DFT results

With r2SCAN meta-GGA, we obtain for the (001) surface of Ta3Os (space group P4/mmm) a work function Φ of 3.47 eV. With r2SCAN meta-GGA, we obtain for a (11-20) slab of lithium ruthenium silicide Li2RuSi3 (space group P63/mmc) a work function Φ of 4.12 eV. Calculations on a (0001) slab of magnesium tin antimonide Mg6Sn2Sb (space group P-3m1) with r2SCAN meta-GGA yield a work function Φ of 2.67 eV. Calculations on a (102) slab of Th3RuAsO5 (space group P4/nmm) with r2SCAN meta-GGA yield a work function Φ of 2.76 eV. Calculations on the (211) surface of A15 W3Si (space group Pm-3n) with r2SCAN meta-GGA yield a work function Φ of 4.37 eV. Calculations on a (110) slab of cubic scandium dodecaboride with r2SCAN meta-GGA yield a work function Φ of 3.99 eV. With r2SCAN meta-GGA, we obtain for a (120) slab of hafnium germanide Hf3Ge (space group P42/n) a work function Φ of 3.76 eV. With r2SCAN meta-GGA, we obtain for a (0001) slab of iridium platinum antimonide IrPtSb3 (space group R-3) a work function Φ of 4.85 eV. Calculations on a (11-21) slab of intermetallic BaZn5 (space group P6/mmm) with r2SCAN meta-GGA yield a work function Φ of 2.98 eV. With r2SCAN meta-GGA, we obtain for the (110) surface of PdZnAs (space group F-43m) a work function Φ of 4.90 eV. With r2SCAN meta-GGA, we obtain for a (310) slab of nickel germanide Ni3Ge4 (space group C2/m) (no spin) a work function Φ of 4.57 eV. Calculations on a (100) slab of titanium niobium oxide TiNbO4 (space group I-4m2) with r2SCAN meta-GGA yield a work function Φ of 3.52 eV. With DFT (PBEsol), we obtain for a (111) slab of intermetallic HfTiPt4Zn2 (space group P4/mmm) a work function Φ of 4.37 eV. With r2SCAN meta-GGA, we obtain for the (112) surface of CaZn9Si2 (space group I41/amd) a work function Φ of 4.32 eV. With DFT (PBEsol), we obtain for a (101) slab of intermetallic Ca5Sm2Rh (space group P21/m) a work function Φ of 2.90 eV. Calculations on a (10-11) slab of CoRu3Sb9Te3 (space group R-3) (no spin) with r2SCAN meta-GGA yield a work function Φ of 4.71 eV. Calculations on a (010) slab of titanium ruthenium oxide TiRu7O16 (space group Immm) with r2SCAN meta-GGA yield a work function Φ of 5.69 eV. Calculations on a (001) slab of molybdenum technetium silicide MoTc2Si (space group P4/mmm) with DFT (PBEsol) yield a work function Φ of 4.77 eV. Calculations on a (100) slab of intermetallic AgAuZn2 (space group Fm-3m) with r2SCAN meta-GGA yield a work function Φ of 4.25 eV. Calculations on a (01-15) slab of tin bismuth antimonide SnBi2Sb2 (space group P-3m1) with r2SCAN meta-GGA yield a work function Φ of 4.05 eV. Calculations on the (010) surface of CsRb8AuO (space group Cmcm) with r2SCAN meta-GGA yield a work function Φ of 1.97 eV. Calculations on a (111) slab of cobalt nickel boride CoNiB (space group Fmmm) with r2SCAN meta-GGA yield a work function Φ of 4.73 eV. Calculations on a (211) slab of B2 CaPd with r2SCAN meta-GGA yield a work function Φ of 2.82 eV. Calculations on a (01-11) slab of bismuth antimonide Bi2Sb (space group P-3m1) with r²SCAN+rVV10 yield a work function Φ of 4.12 eV.